Simulation summary

When bond cleavage in CH3CH2OH* to yield CH3CH2O* and H* on Rh(111) with an acetylacetonate adlayer of 1.9 ligands nm⁻² (1.57 nm² cell, acac: acetylacetonate) is calculated with harmonic transition-state theory on r²SCAN+rVV10//rev-vdW-DF2 (remark: the same calculation in rev-vdW-DF2 missed its lab check on clean surfaces' barriers; the barrier may be too high, as the path starts above the reactants' lowest state; the slab's lower magnetic state isn't used), the log10 of the forward rate constant in s⁻¹ (200 °C) is 4.2, the log10 of the forward rate constant in s⁻¹ (300 °C) is 5.7, the log10 of the forward rate constant in s⁻¹ (400 °C) is 6.8 and the log10 of the backward rate constant in s⁻¹ (300 °C, per site at unit coverages) is 5.1.
When the reaction Ir(C2H4)2(acac)* + H* → Ir(C2H4)2* + Hacac* on Ir(211) precovered with 5.5 H per nm² (1.82 nm² cell, Hacac: acetylacetone (enol), acac: acetylacetonate) is calculated with harmonic transition-state theory on rev-vdW-DF2 (remark: this method missed its lab check on clean surfaces' barriers; the barrier may be too low, as DFT didn't follow the whole path; DFT didn't follow the whole path; may be too fast, as any rise to the separated fragments isn't counted), the log10 of the forward rate constant in s⁻¹ (200 °C, per site at unit coverages) is 5.7, the log10 of the forward rate constant in s⁻¹ (300 °C, per site at unit coverages) is 7.1 and the log10 of the forward rate constant in s⁻¹ (400 °C, per site at unit coverages) is 8.1.
We ran harmonic transition-state theory on r²SCAN+rVV10//rev-vdW-DF2 on decomposition of adsorbed CHCHCHCC to adsorbed C2H2 and adsorbed CHCC on Hf/N-terminated HfN(100) (remark: the same calculation in rev-vdW-DF2 missed its lab check on barriers) and found that its log10 of the forward rate constant in s⁻¹ (200 °C) is 2.4, its log10 of the forward rate constant in s⁻¹ (300 °C) is 4.2, its log10 of the forward rate constant in s⁻¹ (400 °C) is 5.5 and its log10 of the backward rate constant in s⁻¹ (300 °C, per site at unit coverages) is 8.9.
We ran harmonic transition-state theory on optB88-vdW//rev-vdW-DF2 on Al(CH3)2Cl* → Al(CH3)2* + Cl* on Al/Sc-terminated Al3Sc(111) with 3.0 (Cp) per nm² already adsorbed (2.03 nm² cell) (remark: the same calculation in rev-vdW-DF2 missed its lab check on clean surfaces' barriers; the surface itself rearranges; the saddle has no imaginary mode on a rigid slab; may include a further rebuilding of the surface; may be too fast, as any rise to the separated fragments isn't counted) and found that its log10 of the forward rate constant in s⁻¹ (200 °C) is 8.5, its log10 of the forward rate constant in s⁻¹ (300 °C) is 9.2 and its log10 of the forward rate constant in s⁻¹ (400 °C) is 9.7.
We ran harmonic transition-state theory on rev-vdW-DF2 on AlH(CH3)2* → Al(CH3)2* + H* on Br-precovered, Al-terminated Al3Ti(110) (8.6 Br/nm²) (1.4 nm² cell) (remark: this method missed its lab check on clean surfaces' barriers; the surface itself rearranges; the layer rearranges into a lower form than its reference; an adsorbed state may be short-lived; the layer has a lower arrangement that the search missed; counts from the reactant's rearranged layer; may include a further rebuilding of the surface; a lower path, on which other bonds change too, may exist) and found that its log10 of the forward rate constant in s⁻¹ (200 °C) is 8.7, its log10 of the forward rate constant in s⁻¹ (300 °C) is 9.4 and its log10 of the forward rate constant in s⁻¹ (400 °C) is 9.9.
When the reaction Ru(PhEt)(chd)* → Ru(cyclo[C(CH2CH2)CHCHCHCHCH])(chd)* + H* on Ru(10-15) precovered with 5.9 O per nm² (1.69 nm² cell, PhEt: ethylbenzene, chd: 1,3-cyclohexadiene) is calculated with harmonic transition-state theory on RPBE//rev-vdW-DF2 (remark: a bond is so stretched that an adsorbate may be little more than its pieces; the layer rearranges into a higher form than its reference, and a lower one may exist; the search may have missed a lower arrangement of the layer; may be too fast, as any rise to the separated fragments isn't counted; the reactant is unbound in this method, so this means little), the log10 of the forward rate constant in s⁻¹ (200 °C) is 5.4, the log10 of the forward rate constant in s⁻¹ (300 °C) is 6.6 and the log10 of the forward rate constant in s⁻¹ (400 °C) is 7.4.
When the AlF2–I bond-breaking step AlF2I* → AlF2* + I* on Al-terminated D023-ZrAl3(110) is calculated with harmonic transition-state theory on rev-vdW-DF2 (remark: this method missed its lab check on barriers), the log10 of the forward rate constant in s⁻¹ (200 °C) is 11.9, the log10 of the forward rate constant in s⁻¹ (300 °C) is 12.1, the log10 of the forward rate constant in s⁻¹ (400 °C) is 12.2, the log10 of the backward rate constant in s⁻¹ (300 °C, per site at unit coverages) is 11.3 and the log10 of the reaction probability per collision from the gas (300 °C) is 0.0.
When the reaction CH3C* → CH3* + C* on Al-terminated Ni2Al3(10-11) is calculated with harmonic transition-state theory on RPBE//rev-vdW-DF2, the log10 of the forward rate constant in s⁻¹ (200 °C) is -5.3, the log10 of the forward rate constant in s⁻¹ (300 °C) is -2.1, the log10 of the forward rate constant in s⁻¹ (400 °C) is 0.2 and the log10 of the backward rate constant in s⁻¹ (300 °C, per site at unit coverages) is -3.1.
We ran harmonic transition-state theory on RPBE//rev-vdW-DF2 on decomposition of adsorbed CoH(PF3) to adsorbed CoH and adsorbed PF3 on Co/Si-terminated CoSi2(110) and found that its log10 of the forward rate constant in s⁻¹ (200 °C) is 8.0, its log10 of the forward rate constant in s⁻¹ (300 °C) is 8.9, its log10 of the forward rate constant in s⁻¹ (400 °C) is 9.5 and its log10 of the backward rate constant in s⁻¹ (300 °C, per site at unit coverages) is 2.0.
When the reaction N2H4* → NH2NH* + H* on Mo(110) precovered with 7.1 CO per nm² (1.12 nm² cell) is calculated with harmonic transition-state theory on optB88-vdW//rev-vdW-DF2 (remark: the same calculation in rev-vdW-DF2 missed its lab check on clean surfaces' barriers), the log10 of the forward rate constant in s⁻¹ (200 °C) is 4.4, the log10 of the forward rate constant in s⁻¹ (300 °C) is 6.0, the log10 of the forward rate constant in s⁻¹ (400 °C) is 7.1 and the log10 of the backward rate constant in s⁻¹ (300 °C, per site at unit coverages) is -1.3.
When the reaction HF* → F* + H* on Si-terminated HfSi(210) (axes b < c < a) is calculated with harmonic transition-state theory on rev-vdW-DF2 (remark: this method missed its lab check on barriers), the log10 of the forward rate constant in s⁻¹ (200 °C) is 13.0, the log10 of the forward rate constant in s⁻¹ (300 °C) is 13.1, the log10 of the forward rate constant in s⁻¹ (400 °C) is 13.1, the log10 of the backward rate constant in s⁻¹ (300 °C, per site at unit coverages) is 0.9 and the log10 of the reaction probability per collision from the gas (300 °C) is 0.0.
When the reaction H2O* + I* → HI* + OH* on Ni/Si-terminated NiSi(010) (axes b < a < c) is calculated with harmonic transition-state theory on r²SCAN+rVV10//rev-vdW-DF2 (remark: the same calculation in rev-vdW-DF2 missed its lab check on barriers), the log10 of the forward rate constant in s⁻¹ (200 °C, per site at unit coverages) is 2.9, the log10 of the forward rate constant in s⁻¹ (300 °C, per site at unit coverages) is 4.6, the log10 of the forward rate constant in s⁻¹ (400 °C, per site at unit coverages) is 5.9 and the log10 of the backward rate constant in s⁻¹ (300 °C, per site at unit coverages) is 8.5.
When the reaction Cu(hfac)(cod)* → Cu(CF3C(O)CC(CF3)O)(cod)* + H* on Al/Cu-terminated η2-CuAl(001) (axes b < c < a) (cod: 1,5-cyclooctadiene, hfac: hexafluoroacetylacetonate) is calculated with harmonic transition-state theory on RPBE//rev-vdW-DF2 (remark: an adsorbed state has a lower form, perhaps behind a barrier; it probably has a faster way to split), the log10 of the forward rate constant in s⁻¹ (200 °C) is -14.1, the log10 of the forward rate constant in s⁻¹ (300 °C) is -9.3 and the log10 of the forward rate constant in s⁻¹ (400 °C) is -5.9.
We ran harmonic transition-state theory on rev-vdW-DF2 on the reaction Al(N(CH3)2)(Cp)* → Al(Cp)* + N(CH3)2* on Al/Cu-terminated θ-CuAl2(101) (remark: this method missed its lab check on barriers) and found that its log10 of the forward rate constant in s⁻¹ (200 °C) is 8.8, its log10 of the forward rate constant in s⁻¹ (300 °C) is 9.5, its log10 of the forward rate constant in s⁻¹ (400 °C) is 10.1 and its log10 of the backward rate constant in s⁻¹ (300 °C, per site at unit coverages) is 9.5.
We ran harmonic transition-state theory on rev-vdW-DF2 on O loss from MoOCl4* to give MoCl4* and O* on the Si-terminated (110) facet of Mo3Si already carrying 8.9 Si adatoms per nm² (1.35 nm² cell) (remark: this method missed its lab check on clean surfaces' barriers; an adsorbed state may be short-lived; it may split as it lands; the surface itself rearranges; only an estimate, as no saddle converged; may be too fast, as any rise to the separated fragments isn't counted) and found that its log10 of the forward rate constant in s⁻¹ (200 °C) is -0.7, its log10 of the forward rate constant in s⁻¹ (300 °C) is 1.8 and its log10 of the forward rate constant in s⁻¹ (400 °C) is 3.5.
We ran harmonic transition-state theory on r²SCAN+rVV10//rev-vdW-DF2 on the step cyclo[CH(SiH)CHCHCHCH]* → (C5H5)* + SiH* on Si/Ti-terminated C54-TiSi2(131) (axes a < b < c) (remark: the same calculation in rev-vdW-DF2 missed its lab check on barriers) and found that its log10 of the forward rate constant in s⁻¹ (200 °C) is 10.3, its log10 of the forward rate constant in s⁻¹ (300 °C) is 10.6, its log10 of the forward rate constant in s⁻¹ (400 °C) is 10.8 and its log10 of the backward rate constant in s⁻¹ (300 °C, per site at unit coverages) is 2.4.
When Mo(NH2)(PF3)5* → Mo(NH2)(PF3)4* + PF3* on the Mo/N-terminated β-Mo2N(001) surface is calculated with harmonic transition-state theory on rev-vdW-DF2 (remark: this method missed its lab check on barriers), the log10 of the forward rate constant in s⁻¹ (200 °C) is 4.9, the log10 of the forward rate constant in s⁻¹ (300 °C) is 6.3, the log10 of the forward rate constant in s⁻¹ (400 °C) is 7.2 and the log10 of the backward rate constant in s⁻¹ (300 °C, per site at unit coverages) is -15.4.
We ran harmonic transition-state theory on RPBE//rev-vdW-DF2 on SiF3N(CH3)2* → SiF2N(CH3)2* + F* on Si-terminated ZrSi2(021) (c < a < b) (remark: the reactant is unbound in this method, so this means little) and found that its log10 of the forward rate constant in s⁻¹ (200 °C) is 5.1, its log10 of the forward rate constant in s⁻¹ (300 °C) is 6.3 and its log10 of the forward rate constant in s⁻¹ (400 °C) is 7.2.
We ran harmonic transition-state theory on rev-vdW-DF2 on the reaction SiH3N(CH3)2* → N(CH3)2* + SiH3* on Co/Si-terminated CoSi(100) precovered with 3.4 CO per nm² (1.17 nm² cell) (remark: this method missed its lab check on clean surfaces' barriers; an adsorbed state may be short-lived; it may split as it lands; only an estimate, as no saddle converged; may be too fast, as any rise to the separated fragments isn't counted) and found that its log10 of the forward rate constant in s⁻¹ (200 °C) is 1.1, its log10 of the forward rate constant in s⁻¹ (300 °C) is 3.3 and its log10 of the forward rate constant in s⁻¹ (400 °C) is 4.9.
When cyclo[C(CH2O)CHCHCHCH]* + * → cyclo[C(CH2)CHCHCHCH]* + O* over Pt(111) is calculated with harmonic transition-state theory on optB88-vdW//rev-vdW-DF2 (remark: the same calculation in rev-vdW-DF2 missed its lab check on barriers), the log10 of the forward rate constant in s⁻¹ (200 °C) is 4.9, the log10 of the forward rate constant in s⁻¹ (300 °C) is 6.4, the log10 of the forward rate constant in s⁻¹ (400 °C) is 7.5 and the log10 of the backward rate constant in s⁻¹ (300 °C, per site at unit coverages) is 2.1.
When the reaction Mo(C6H6)2* → Mo(C6H6)* + C6H6* on Si-terminated tetragonal MoSi2(112) precovered with 15.7 Si per nm² (1.65 nm² cell) is calculated with harmonic transition-state theory on r²SCAN+rVV10//rev-vdW-DF2 (remark: the same calculation in rev-vdW-DF2 missed its lab check on clean surfaces' barriers; the search may have missed a lower arrangement of the layer; the layer is metastable; the path may rise further; only an estimate, as no saddle converged; may be too fast, as any rise to the separated fragments isn't counted), the log10 of the forward rate constant in s⁻¹ (200 °C) is 8.0, the log10 of the forward rate constant in s⁻¹ (300 °C) is 8.6, the log10 of the forward rate constant in s⁻¹ (400 °C) is 9.1 and the log10 of the reaction probability per collision from the gas (300 °C) is 0.0.
We ran harmonic transition-state theory on optB88-vdW//rev-vdW-DF2 on the reaction CoI* → Co* + I* on Co(0001) (remark: the same calculation in rev-vdW-DF2 missed its lab check on barriers) and found that its log10 of the forward rate constant in s⁻¹ (200 °C) is 11.5, its log10 of the forward rate constant in s⁻¹ (300 °C) is 11.6, its log10 of the forward rate constant in s⁻¹ (400 °C) is 11.7 and its log10 of the backward rate constant in s⁻¹ (300 °C, per site at unit coverages) is 10.7.
When cleavage of fluorine from surface-bound AlHF, with AlH and F both staying adsorbed, on NiAl(100) terminated by aluminum is calculated with harmonic transition-state theory on optB88-vdW//rev-vdW-DF2 (remark: the same calculation in rev-vdW-DF2 missed its lab check on barriers), the log10 of the forward rate constant in s⁻¹ (200 °C) is 7.7, the log10 of the forward rate constant in s⁻¹ (300 °C) is 8.4, the log10 of the forward rate constant in s⁻¹ (400 °C) is 9.0 and the log10 of the backward rate constant in s⁻¹ (300 °C, per site at unit coverages) is 5.3.
When the reaction Ru(C6H6)(chd)* → Ru(cyclo[CCHCHCHCHCH])(chd)* + H* on Al-terminated RuAl(100) precovered with 14.9 Al per nm² (1.61 nm² cell, chd: 1,3-cyclohexadiene) is calculated with harmonic transition-state theory on optB88-vdW//rev-vdW-DF2 (remark: the same calculation in rev-vdW-DF2 missed its lab check on clean surfaces' barriers; the layer is metastable; may be too fast, as any rise to the separated fragments isn't counted), the log10 of the forward rate constant in s⁻¹ (200 °C) is 2.4, the log10 of the forward rate constant in s⁻¹ (300 °C) is 4.1, the log10 of the forward rate constant in s⁻¹ (400 °C) is 5.3 and the log10 of the reaction probability per collision from the gas (300 °C) is -5.0.
When the reaction SiH3SiH2* → SiH3* + SiH2* on Si-terminated IrSi(011) (axes b < a < c) precovered with 10.2 F per nm² (1.57 nm² cell) is calculated with harmonic transition-state theory on optB88-vdW//rev-vdW-DF2 (remark: the same calculation in rev-vdW-DF2 missed its lab check on clean surfaces' barriers; the surface itself rearranges; the layer rearranges into a lower form than its reference; an adsorbed state may be short-lived; the layer has a lower arrangement that the search missed; counts from the reactant's rearranged layer; the top may be too high, as its layer is in a higher form than the reactant's; the search may have missed a lower arrangement of the layer; may include a further rebuilding of the surface; the barrier may be far too high, as the top wasn't joined to the reactant; no saddle, as the path falls straight to the products), the log10 of the forward rate constant in s⁻¹ (200 °C) is -5.4, the log10 of the forward rate constant in s⁻¹ (300 °C) is -2.4 and the log10 of the forward rate constant in s⁻¹ (400 °C) is -0.4.
When the reaction Al(CH3)2* → Al(CH3)* + CH3* on Al/Rh-terminated RhAl(110) precovered with 8.9 C per nm² (1.01 nm² cell) is calculated with harmonic transition-state theory on rev-vdW-DF2 (remark: this method missed its lab check on clean surfaces' barriers; the surface itself rearranges; the layer rearranges into a lower form than its reference; the layer has a lower arrangement that the search missed; counts from the reactant's rearranged layer; the top may be too high, as its layer is in a higher form than the reactant's; may include a further rebuilding of the surface; the layer is metastable; no saddle, and the path may rise further), the log10 of the forward rate constant in s⁻¹ (200 °C) is 9.7, the log10 of the forward rate constant in s⁻¹ (300 °C) is 10.4, the log10 of the forward rate constant in s⁻¹ (400 °C) is 10.9 and the log10 of the backward rate constant in s⁻¹ (300 °C, per site at unit coverages) is 5.5.
When the reaction TiCp2* → Ti(cyclo[CCHCHCHCH])(Cp)* + H* on Si-terminated TiSi(210) (axes b < c < a) is calculated with harmonic transition-state theory on rev-vdW-DF2 (remark: this method missed its lab check on barriers; the surface itself rearranges), the log10 of the forward rate constant in s⁻¹ (200 °C) is 8.5, the log10 of the forward rate constant in s⁻¹ (300 °C) is 9.5 and the log10 of the forward rate constant in s⁻¹ (400 °C) is 10.2.
We ran harmonic transition-state theory on optB88-vdW//rev-vdW-DF2 on chlorine transfer to the surface (SiH3Cl* → SiH3* + Cl*) on tetragonal WSi2(112) with Si termination and an initial Cl adatom density of 8.0 nm⁻² (1.24 nm² cell) (remark: the same calculation in rev-vdW-DF2 missed its lab check on clean surfaces' barriers; the surface itself rearranges; the layer has a lower arrangement that the search missed; may include a further rebuilding of the surface) and found that its log10 of the forward rate constant in s⁻¹ (200 °C) is -12.2, its log10 of the forward rate constant in s⁻¹ (300 °C) is -8.1 and its log10 of the forward rate constant in s⁻¹ (400 °C) is -5.2.
When Ta(HI)(NH)I4(ads) → Ta(NH)I4(ads) + HI(ads) on ε-TaN(10-11) (N termination) is calculated with harmonic transition-state theory on optB88-vdW//rev-vdW-DF2 (remark: the same calculation in rev-vdW-DF2 missed its lab check on barriers; further bonds break past the saddle), the log10 of the forward rate constant in s⁻¹ (200 °C) is 12.2, the log10 of the forward rate constant in s⁻¹ (300 °C) is 12.2 and the log10 of the forward rate constant in s⁻¹ (400 °C) is 12.2.
When the reaction Al(C2H5)(Cp)* → Al(Cp)* + C2H5* on Al/Co-terminated CoAl(110) is calculated with harmonic transition-state theory on RPBE//rev-vdW-DF2 (remark: an adsorbate's ring lies on the surface, and has nearly left its metal), the log10 of the forward rate constant in s⁻¹ (200 °C) is -3.0, the log10 of the forward rate constant in s⁻¹ (300 °C) is -0.5 and the log10 of the forward rate constant in s⁻¹ (400 °C) is 1.3.